r²SCAN + T-matrix and Boltzmann transport predicts that Rh on Si's site in 3C-SiC (F-43m) (charge +1, no free-carrier scattering, 1e20 defects/cm³, 300 K, relaxation-time approximation) (remark: this method missed its lab check on dopants that give free carriers; the defect's scattering is probably a little low; may not be converged in the phonon mesh) has a frequency below which phonons carry 50% of the heat of 2.2 THz and a phonon MFP at 50% thermal conductivity accumulation of 1400 nm.